First-principles data

VTl2F4 (I4/mmm, tetragonal) ((110) plane strained biaxially by -3%, remaining dimensions unchanged) was studied in PBEsol, where its calculated bandgap equals 0.0 eV. Within HSE06, CoPtRh3Al3 (P4mm, tetragonal) is found to have an arithmetic mean of the Voigt and Reuss shear moduli of 116.4 GPa, a VRH-averaged elastic modulus E of 296.7 GPa, a C11 of 372.8 GPa, a C12 of 118.4 GPa, a C13 of 160.4 GPa and a C33 of 345.4 GPa. Within HSE06+D3, C4H5N3O2 (P1, triclinic) is found to have a calculated smallest direct gap of 3.386 eV and a mh* (harmonic average over directions) of 1.641 m_0. Within PBEsol, Zr3Ti5Si8 (Pm) is found to have an E_f of -0.9 eV per atom. Within PBEsol, UCuAs2 (P4/nmm) (+1.5% biaxial strain in the (001) plane) is found to have a DOS near EF (about ±0.2 eV) of 1.676 states/eV per atom, a spin polarisation near the Fermi level of 80.70 %, a strain energy of 3.726 meV atom⁻¹ and an average in-plane stress (σxx + σyy)/2 (tensile > 0) of 2.384 GPa. Ca3MgGe4O12 (Pm) was studied in r2SCAN, where its calculated bandgap equals 3.1 eV. Ge2Te5 (C2/m, monoclinic) ([100]–[010] shear strain: +5.4%) was studied in HSE06, where its calculated smallest direct gap equals 0.758 eV, its strain energy equals 3.549 meV atom⁻¹ and its shear stress equals 0.697 GPa. Ti2Cu3 (P4/nmm) (+3.6% biaxial strain in the (001) plane) was studied in r2SCAN, where its magnetic moment equals 0.1 μ_B/atom. Within r2SCAN, MgNi8 (I4/mmm, tetragonal) (ferromagnetically ordered) is found to have a magnetic moment of 0.5 μ_B/atom. Within r²SCAN+D3(BJ), HfW2Se8 (P-3m1, trigonal) is found to have a density of 6.205 g/cm^3, a mean NN distance of 2.326 angstrom, an a-axis lattice constant of 7.530 angstrom, a unit-cell edge length c of 6.420 angstrom and a mean radius of the first coordination shell around the selenium site of 2.309 angstrom. Within r²SCAN+D3(BJ), BiGaSe2Te (R3m, rhombohedral) (under an applied pressure of 8 GPa) is found to have an a-axis lattice constant of 3.861 angstrom, a unit-cell edge length c of 54.25 angstrom, a density of 8.025 g/cm^3, a mean NN distance of 2.741 angstrom and a ⟨dNN⟩ (Bi site, 6-fold coordination) of 2.911 angstrom. Within MS-PBEl, TaCo2Al5 (I4/mmm) is found to have an E_f of -0.5 eV per atom. Ta3Ru3AgAl (Pmm2, orthorhombic) was studied in r2SCAN, where its θD from the mean sound velocity equals 329.2 K. Pb3MoO6 (C2/m, monoclinic) ((001) biaxial strain, ε = -3%) was studied in MS2, where its V/N equals 15 A^3/atom. Within r2SCAN, TiVFeCo (F-43m) (-0.8% biaxial strain in the (001) plane) is found to have a magnetic moment of 0.4 μ_B/atom. MnTe2 (Cmce, orthorhombic) was studied in HSE06, where its calculated bandgap equals 0.0 eV. A two-dimensional structure of InS was studied in SevenNet-l3i5 (machine-learned potential), where its lowest Γ-point phonon frequency excluding acoustic modes (imaginary reported as negative) equals 35.32 cm⁻¹. SrCaSi4O10 (P1) was studied in PBEsol, where its V/N equals 10 A^3/atom. Ca2CrO4 (I4/mmm, tetragonal) was studied in WC (remark: doubtful: it includes the strain energy of another functional's geometry), where its E_f equals -2.8 eV per atom. Within optB88-vdW+U, SrBiFeTiO6 (R3, rhombohedral) (remark: not the ground state) is found to have a magnetic moment of 0.5 μ_B/atom. Experimentally, MgSiO3 (phase not stated) has a density of 3.192 g/cm³ (298 K). MgSiO3 (P21/c, monoclinic) was studied in r2SCAN, where its a-axis lattice constant equals 18.27 angstrom, its lattice constant b equals 8.821 angstrom, its unit-cell edge length c equals 5.181 angstrom, its density equals 3.193 g/cm^3, its mean NN distance equals 1.691 angstrom and its β (conventional cell) equals 90.19 degrees. ErRhIn5 (P4/mmm, tetragonal) was studied in MACE-MPA-0 (machine-learned potential), where its E_f equals -0.4 eV per atom. Within PBEsol, RbCl2 (I4/mmm, tetragonal) ((110) biaxial strain, ε = +3%) is found to have an effective mass of electrons of 1.26 m_0. BaZn2 (C2/c, monoclinic) was studied in PBEsol+D3, where its DOS near EF (about ±0.4 eV) equals 0.673 states/eV per atom. MgNb2B6 (P6/mmm, hexagonal) was studied in AM05 (remark: doubtful: it includes the strain energy of another functional's geometry), where its E_f equals -0.6 eV per atom. ZrNbGaC (P-3m1, trigonal) (P3m1-type order, 0% pairs of dissimilar atoms) was studied in r2SCAN, where its V/N equals 16 A^3/atom. Fe5Co2Pt (R3m, rhombohedral) ((0001) plane strained biaxially by +4.5%, remaining dimensions unchanged) was studied in PBEsol, where its magnetic moment equals 2.2 μ_B/atom. Cd2TaN3 (C2/m, monoclinic) was studied in r2SCAN (remark: doubtful), where its effective mass of electrons equals 0.84 m_0. V3PbC (Cmcm, orthorhombic) (under an applied pressure of 4 GPa) was studied in LAK, where its DOS near EF (about ±0.2 eV) equals 0.568 states/eV per atom. Within r2SCAN, NiPtTe10 (C2/m) is found to have a shortest bond length from Ni to its first coordination sphere of 2.602 angstrom and a longest center-to-vertex distance in the Ni coordination polyhedron of 2.647 angstrom. Within MACE-MPA-0+D3(BJ) (machine-learned potential), ordered Mg0.25Hg0.75S (R3m, rhombohedral) ((0001) biaxial strain, ε = +0.8%) is found to have a V/N of 25 A^3/atom. Within PET-OMat-S (machine-learned potential), Mg2HfAu2Ga2 (R-3m) is found to have a C44 of 43.44 GPa, a Voigt-Reuss-Hill Poisson ratio ν_VRH of 0.287, a polycrystalline longitudinal sound velocity of 3.870 km/s, a polycrystalline shear wave velocity of 2.114 km/s and a θD from the mean sound velocity of 263.1 K.